Simulation summary

TiB2 (P6/mmm), Bi on B's site | r²SCAN | q_Bader(Bi) -0.76 e | Bi site moment, m(Bi) 0 μB | relaxation volume ΔV_rel 24.2 Å3 | shortest Bi-B interatomic distance 2.10 Å | shortest Bi-Ti interatomic distance 2.56 Å
Bi atom dissolved interstitially in amorphous La2O3, charge state q = -1, lowest-energy site per supercell, averaged over supercells | r²SCAN (remark: a learned potential made the glass) | QTAIM charge of Bi -0.53 e | net spin moment 0.0 μB
one Bi atom on free-standing monolayer 1H-WS2 with O in place of one S of the upper face, where it lands from above | r²SCAN+rVV10 | QTAIM charge of Bi 0.15 e | Hirshfeld atomic spin moment, Bi 2.62 μB | net spin moment 3 μB | nearest-neighbor Bi–O distance 3.06 Å
dinickel silicide (Pnma), Bi atom occupying a Si lattice site | r²SCAN | q_Bader(Bi) 0.29 e | Bi site moment, m(Bi) 0 μB | relaxation volume ΔV_rel 14.7 Å3 | shortest Bi-Ni interatomic distance 2.47 Å | shortest Bi-Si interatomic distance 3.15 Å
substitutional bismuth on an tantalum site in a-Ta50C25N25, averaged over sites | r²SCAN (remark: a learned potential made the glass) | QTAIM charge of Bi 0.17 e | atomic volume of Bi from Bader analysis 21.8 Å3 | magnetic moment of the bismuth atom, m(Bi) 0 μB | minimum interatomic distance to Bi 2.44 Å
iridium (Fm-3m), substitutional Bi impurity | r²SCAN | q_Bader(Bi) 0.95 e | Bi site moment, m(Bi) 0 μB | relaxation volume ΔV_rel 8.2 Å3 | shortest Bi-Ir interatomic distance 2.78 Å